Computed values

uncovered W(100) substrate, one impact of a neutral 15 eV He atom, incidence ⊥ surface, two top-layer W atoms 1.87 and 1.94 Å off the incident axis, slab T = 0 K, depth from the top host atom (+ below, − above) | r2SCAN molecular dynamics (remark: one trajectory, not a mean) | distance from the projectile to its nearest atom (at 0.5 fs): 3.51 Å | distance from the projectile to its nearest atom (at 2.9 fs): 2.98 Å | distance from the projectile to its nearest atom (at 5.4 fs): 2.51 Å | distance from the projectile to its nearest atom (at 7.9 fs): 2.13 Å | distance from the projectile to its nearest atom (at 10.6 fs): 1.90 Å | distance from the projectile to its nearest atom (at 13.6 fs): 1.29 Å
uncovered Pt(111) substrate, one impact of a neutral 4 eV Xe atom, polar angle of incidence 45°, impact parameters of 0.70 Å and 1.57 Å with respect to two first-layer Pt atoms, surface temperature 0 K, depth counted downward from the top host atom | r2SCAN molecular dynamics (remark: one trajectory, not a mean) | distance from the projectile to its nearest atom (at 1.3 fs): 4.47 Å | distance from the projectile to its nearest atom (at 27.2 fs): 3.95 Å | distance from the projectile to its nearest atom (at 53.7 fs): 3.47 Å | distance from the projectile to its nearest atom (at 80.2 fs): 3.05 Å | distance from the projectile to its nearest atom (at 107.5 fs): 2.74 Å | distance from the projectile to its nearest atom (at 137.1 fs): 2.60 Å